Q: What does ωB97M-V//ωB97X-D3(BJ) give for gaseous [LiI]2 (name: lithium iodide dimer)?
A: The Li 2s share of the extra electron's orbital in the rearranged anion is 85 %, the share of the extra electron's orbital in the rearranged anion that lies outside the free atoms' occupied shells is 9 % and the root-mean-square radius of the extra electron's orbital in the rearranged anion is 2.9 Å.